{"formula": "δ-Ni2Si(100) slab with one atom of its terminating Ni plane replaced by As", "case": "axis convention b < a < c", "xc": "rev-vdW-DF2", "remark": "metastable, as the impurity lies lower away from the site", "Δz of As from the topmost clean-surface atoms (positive outward) [Å]": 0.28, "distance of As from the ideal lattice position [Å]": 0.30, "minimum As–Ni interatomic distance [Å]": 2.56, "minimum As–Si interatomic distance [Å]": 2.58, "q_Bader(As) [e]": -0.13, "maximum atomic displacement d_max in the host [Å]": 0.41}
{"formula": "H-passivated Si(100)-2×1 with each dimer atom bonded to one H", "case": "reaction aniline → NHPh* + H* (by N-H scission, opening one of the surface's Si-Si bonds), 1.18 nm² supercell", "xc": "r2SCAN+rVV10", "remark": "this method missed its lab check on barriers; the saddle covers only part of the step", "activation energy from the adsorbed state [eV]": 1.08, "saddle-point energy relative to the isolated reactants [eV]": 0.71}
{"formula": "the reaction AlFI3* → AlI3* + F* on Al-terminated γ-TiAl(110)", "xc": "harmonic transition-state theory on rev-vdW-DF2", "remark": "this method missed its lab check on barriers; the path may rise further; only an estimate, as no saddle converged; a reactant or product has no intact minimum; further bonds break past the saddle", "200 °C forward rate constant, log10(k/s⁻¹)": 3.7, "300 °C forward rate constant, log10(k/s⁻¹)": 5.2, "400 °C forward rate constant, log10(k/s⁻¹)": 6.3}
{"formula": "HCOOH(ads) → HCO(ads) + OH(ads) on O-covered Mo(110), initial O coverage 10.7 atoms nm⁻²", "case": "surface cell area 1.12 nm²", "xc": "RPBE//rev-vdW-DF2", "remark": "the layer has a lower arrangement that the search missed; the barrier may be far too high, as the path may not begin at the reactant's lowest pose; counts from the reactant's rearranged layer; the top may be too high, as its layer is in a higher form than the reactant's; any barrier to entering the layer is left out", "apparent activation energy relative to the gas-phase reactant [eV]": 1.01}
{"formula": "the gas-phase dissociative electron attachment e⁻ + WMe5 → WMe4⁻ + CH3", "xc": "ωB97M-V//ωB97X-D3(BJ)", "remark": "not checked against measurements", "minimum energy thermochemically required for the reaction at 0 K [eV]": 1.55}
{"formula": "one F atom replacing one O atom in amorphous In-Zn oxide (In:Zn atomic ratio 2:1)", "case": "O site with nearest neighbors before doping at 2.09, 2.22, 2.25 Å (In) and 2.47 Å (Zn), EC − EF = 0, energies referred to ½F2 and ½O2", "xc": "HISS", "remark": "a learned potential made the glass; not checked against measurements; one site in one model; includes a lasting rearrangement of the glass", "ΔEf (charge +1) [eV]": -1.37}
{"formula": "amorphous In-Ga-O with In:Ga = 2:1", "case": "O atom (bonded to 2 In and 1 Ga; 3.54 Å from the defect) at an O vacancy (charge 0; the missing O was bonded to 1 In and 2 Ga; nearest metals Ga at 2.0 Å, In at 2.1 Å, Ga at 2.3 Å, In at 2.4 Å and In at 3.2 Å)", "xc": "HSE06 on r2SCAN geometries", "remark": "such values missed their lab check; a learned potential made the glass", "nuclear quadrupole coupling constant C_Q of ¹⁷O [MHz]": 5.57}
{"formula": "ordered Hf0.5Zr0.5O2", "sg": "Pc", "case": "lanthanum substitutional on hafnium, polar orthorhombic phase, Hf and Zr in alternate (001) planes, charge 0, spin 1/2, about C1 symmetry, nucleus: Zr with 7 O at 2.05 to 2.23 Å, 3.18 Å from the atom with the most spin", "xc": "DD-PBE0 on HSE06 geometries", "remark": "a lower, rearranged state exists; the defect's images may have set the spin's place; the isotropic part is numerically unsure by about 3 MHz; the isotropic part lacks core polarization", "isotropic hyperfine parameter a for zirconium-91 [MHz]": 4.85}
{"formula": "La3Ru8B6", "sg": "Fmmm", "case": "r2SCAN structure, axes a < b < c", "xc": "HSE06 + Boltzmann transport with a constant mean free path", "remark": "the same calculation in r2SCAN missed its lab check; a component's sign depends on the scattering that is assumed", "weak-field ordinary Hall coefficient at 295 K with the magnetic field along the a axis [×10⁻¹⁰ m³/C]": -2.00, "low-field ordinary Hall constant at 295 K for a field applied along the b direction (positive if hole-like) [×10⁻¹⁰ m³/C]": 0.377, "ordinary part of the weak-field Hall coefficient at 295 K for H//c (RH < 0 if electron-like) [×10⁻¹⁰ m³/C]": 0.102, "ordinary RH at 295 K (low-field limit, directional average, negative if electron-like) [×10⁻¹⁰ m³/C]": -0.507}
{"formula": "reaction CHClI(g) + e⁻ → CHI⁺(g) + Cl(g) + 2e⁻", "xc": "r2SCAN-D4//ωB97X-D3(BJ)", "remark": "not checked against measurements", "minimum energy thermochemically required for the reaction at 0 K [eV]": 12.39}
{"formula": "C2H6 on free-standing graphene", "case": "non-dissociative adsorption, θ = 0.77 nm⁻²", "xc": "rev-vdW-DF2//r2SCAN+rVV10", "adsorption energy, negative when adsorption is favourable [eV]": -0.20}
{"formula": "polar orthorhombic (Pca21) ZrO2 with Gd on 6.25% of the cation sites and compensating vacancies on 1.56% of the O sites", "case": "(111) film at -2% biaxial strain, one quasi-random Zr30Gd2O63 cell, single domain, axis 1 the long one and 3 along the polarization as counted from fluorite", "xc": "r2SCAN+rVV10", "remark": "not checked against measurements; the polar phase is strongly distorted", "piezoelectric constant e33 [C m⁻²]": -0.01, "piezoelectric constant e31 [C m⁻²]": 0.70, "piezoelectric constant e32 [C m⁻²]": -0.76, "piezoelectric constant e15 [C m⁻²]": 0.25, "piezoelectric constant e24 [C m⁻²]": 1.13}
{"formula": "CH4 adsorbed on hydroxylated hexagonal La2O3(0001), with 10.0 OH per nm²", "case": "coverage 0.83 per nm², intact", "xc": "r2SCAN+rVV10", "remark": "not checked against measurements; one of several forms of this termination; the surface is metastable, as it has a lower form", "adsorption energy, negative when adsorption is favourable [eV]": -0.23}
{"formula": "methylated amorphous SiO2 with 2.8 Si-CH3/nm² and 1.4 OH/nm² (model of SiOCH)", "case": "tricarbonyl(trimethylenemethane)ruthenium adsorbed on a full inhibitor layer of butyltrihydroxysilane (bound by Si(nBu)(OH)3 → SiC4H11O3* + H*; 2.8 per nm²), less one molecule per cell,, 1.45 nm² supercell", "xc": "transition-state theory on ωB97M-V//r2SCAN+rVV10", "remark": "not checked against measurements; one patch of a glass that a learned potential made; the slab may have a lower form; with estimated vibrations", "molecular desorption activation energy from the local Arrhenius slope at 250 °C [eV]": 0.74, "lg(k_des/s⁻¹), molecular desorption, T = 150 °C": 8.7, "lg(k_des/s⁻¹), molecular desorption, T = 250 °C": 10.4, "lg(k_des/s⁻¹), molecular desorption, T = 350 °C": 11.5}
{"formula": "the reaction SiHBr* → SiH* + Br* on Mo/Si-terminated tetragonal MoSi2(110)", "xc": "r2SCAN+rVV10//rev-vdW-DF2", "remark": "not checked against measurements", "reaction energy with each species adsorbed separately [eV]": -0.41}
{"formula": "(Y, H) co-doped anatase TiO2 (1 Y_Ti + 1 H_i in 16 f.u.)", "case": "minimum-energy configuration among those sampled, fully optimized, Pm symmetry, axes as in undistorted anatase, ordered a ≤ b", "xc": "r2SCAN+rVV10", "remark": "this method missed its lab check", "soft-mode frequency ωs in the a direction [1/cm]": 247, "soft phonon frequency for polarization along b [1/cm]": 252, "frequency of the c-polarised soft phonon [1/cm]": 282, "relative weight of the soft mode in the phonon part of the permittivity (E ∥ a)": 0.53, "relative weight of the soft mode in the phonon part of the permittivity (E ∥ b)": 0.34, "soft-mode fraction of the ionic dielectric tensor component ε_ion,cc": 0.18}
{"formula": "O2* → 2 O* on acac-precovered Ir(111) (3.1 acac/nm²)", "case": "1.61 nm² cell, acac: acetylacetonate", "xc": "RPBE//rev-vdW-DF2", "remark": "the layer has a lower arrangement that the search missed; the barrier may be far too high, as the path may not begin at the reactant's lowest pose; counts from the reactant's rearranged layer; the top may be too high, as its layer is in a higher form than the reactant's; the search may have missed a lower arrangement of the layer; the clean surface's cell may differ in width", "ΔETS relative to the clean surface (gas-phase reference for both) [eV]": 0.46}
{"formula": "Cu2O(100) surface bearing 5.6 bridging OH groups per nm², representing the native oxide of copper", "case": "reaction Hf(OiPr)4 → Hf(OiPr)3* + OiPr* (with further changes of bonds; Hf(OiPr)4 = tetraisopropoxohafnium), 1.43 nm² supercell", "xc": "optB88-vdW//r2SCAN+rVV10", "remark": "r2SCAN+rVV10 missed its lab check on barriers; a lower path may exist; crowded by its periodic images", "saddle-point energy relative to the isolated reactants [eV]": -0.97}
{"formula": "Ru_i in amorphous Ru80P20", "case": "optimized from starting points in the largest free-volume pockets, avg. over sites", "xc": "PBEsol on r2SCAN geometries", "remark": "not checked against measurements; a learned potential made the glass", "E_sol (ref. bulk Ru) [eV]": 0.60, "transition-state solution energy for the easiest hop, relative to bulk ruthenium [eV]": 2.11}
{"formula": "NiSc", "sg": "Pm-3m", "xc": "DFT (r2SCAN)", "remark": "not checked against measurements", "Fermi surface area (both spin channels included) [Å⁻²]": 42.6, "Fermi velocity averaged over the Fermi surface [×10⁵ m/s]": 6.37, "Fermi-level DOS per atom [states/(eV atom)]": 0.651}
{"formula": "uncovered (0001) face of ruthenium", "case": "surface Ru atom (bonded to 9 Ru, and to O and C of the adsorbate; level with the adsorbate-free surface's top heavy atom; one of 3 alike) beside intact adsorbed W(CO)6, adsorbate coverage of 0.99 per nm²", "xc": "PBEsol ΔSCF on r2SCAN+rVV10 geometries", "remark": "its lab check passed, but had no case like this; at best metastable, as a reacted form is lower", "Ru 3d5/2 binding energy (referenced to the Fermi level, calibrated to one measured line) [eV]": 279.89, "Ru 3d5/2 binding energy shift relative to the substrate peak [eV]": -0.10}
{"formula": "fluorinated α-Al2O3(0001), θ(F) = 10.2 nm⁻²", "case": "reaction Al* + 3 F* + 3 SiBr4(g) → Al vacancy + AlBr3(g) + 3 SiFBr3(g) at a top Al atom (originally bonded to 3 F and 3 O), 1.37 nm² supercell with the surface rebuilt", "xc": "ωB97M-V//r2SCAN+rVV10", "remark": "r2SCAN+rVV10 missed its lab check on which materials etch; the starting site has a lower form; the surface has many rebuilt forms, and lower ones may exist", "overall ΔE per removed atom [eV]": 3.63}
{"formula": "the reaction CH2NH* → CH2N* + H* on Mo/N-terminated β-Mo2N(001)", "xc": "optB88-vdW//rev-vdW-DF2", "remark": "the same calculation in rev-vdW-DF2 missed its lab check", "activation energy (Ea) relative to the adsorbed reactant state [eV]": 1.26, "apparent activation energy relative to the gas-phase reactant [eV]": -1.19}
{"formula": "reaction CFBr2I(g) → CFBr2(g) + I(g)", "xc": "r2SCAN-D4//ωB97X-D3(BJ)", "remark": "not checked against measurements", "bond strength (BDE, 0 K) [eV]": 1.69}
{"formula": "gas-phase dissociative ionization e⁻ + Sn(vinyl)3 → Sn(vinyl)2 + C2H3⁺ + 2 e⁻", "xc": "ωB97M-V//ωB97X-D3(BJ)", "remark": "not checked against measurements", "minimum energy thermochemically required for the reaction at 0 K [eV]": 10.30}
{"formula": "a free-standing (011) film of 8 cation layers cut from polar orthorhombic (Pca21) HfO2", "case": "polar axis c, with 3 × (O replaced by NH) on each face per 37 Å² cell", "xc": "r2SCAN+rVV10", "remark": "not checked against measurements", "percent change in the distance between cation planes 7 and 8 with respect to the bulk (counting from the positively polarized surface) [%]": -11.1}
{"formula": "electron-induced dipolar dissociation of gaseous HCO into O⁻ and CH⁺", "xc": "ωB97M-V//ωB97X-D3(BJ)", "remark": "not checked against measurements", "minimum energy thermochemically required for the reaction at 0 K [eV]": 17.48}
{"formula": "β-Ga2O3", "sg": "C2/m", "case": "Os on Ga's site, in its lowest form at each charge", "xc": "hybrid DFT (HSE06)", "remark": "the supercell may bias an open shell's anisotropy; not checked against measurements", "rate of change of formation energy with (001) in-plane biaxial tensile strain at charge 0 [meV/%]": -89, "dE_f/dε (uniaxial stress ∥ [100], tensile ε > 0, q = 0) [meV/%]": -10}
{"formula": "dissociation of adsorbed Al(CH3)I into adsorbed AlI and CH3 on the Al-terminated Al3Ta(110) surface", "xc": "r2SCAN+rVV10//rev-vdW-DF2", "remark": "the same calculation in rev-vdW-DF2 missed its lab check; the saddle has no imaginary mode on a rigid slab; the surface itself rearranges", "activation energy (Ea) relative to the adsorbed reactant state [eV]": 0.90}
{"formula": "amorphous Ga-Zn-O with Ga:Zn = 1:5", "case": "O atom (bonded to 4 Zn at 1.92 to 2.20 Å), quenched structure 2, no defects", "xc": "DFT (r2SCAN)", "remark": "such values missed their lab check; a learned potential made the glass", "nuclear quadrupole coupling constant C_Q of ¹⁷O [MHz]": -2.67, "quadrupole asymmetry parameter η": 0.21}
{"formula": "substitutional C at the O site in orthorhombic Hf0.5Zr0.5O2 between TiN(111) electrodes with an excess of 5.6 O per nm²", "case": "interface 1, 1.4 Å from the electrode's outermost plane, site bonded to 2 Hf and 3 Ti, 6.3×10¹³ /cm²", "xc": "hybrid DFT (HSE06)", "remark": "one site in one model; run without spin", "defect-induced gain in Bader electrons of the electrode": -0.68, "Bader charge on C [e]": -2.05}
{"formula": "low-density amorphous InGaZnO4 (5.53 g/cm³)", "case": "Zn atom (bonded to 4 O; 2.68 Å from the defect) at interstitial H (charge -1; as a hydroxyl; nearest metals Zn at 2.4 Å, Zn at 2.5 Å, Zn at 2.7 Å, In at 3.2 Å and Ga at 3.3 Å)", "xc": "DFT (r2SCAN)", "remark": "not checked against measurements; a learned potential made the glass; it may ionize in a larger cell; metals trap two of the electrons, and in HSE06 such forms are almost never as stable as charge +1; includes a lasting rearrangement of the glass; without the cell's charged background, about 0.2 eV higher per unit of positive charge; with the core hole its sign may differ", "initial-state Zn 1s binding energy relative to the average for zinc in the defect-free film [eV]": 0.04, "initial-state chemical shift of the Zn 1s XPS binding energy from the same atom's defect-free value [eV]": -0.22}